r²SCAN gives monoclinic ordered In₀.₅Al₀.₅BN₂ (space group Pm, No. 6) (-2.25% uniaxial strain along [001]) a unit cell dimension a of 4.778 Å, a cell parameter along the b axis of 2.906 Å, a unit-cell parameter c of 5.157 Å, a ρ of 5.088 g/cm3, a mean nearest-neighbor separation of 1.688 Å and a shortest Al nearest-neighbour distance of 1.891 Å.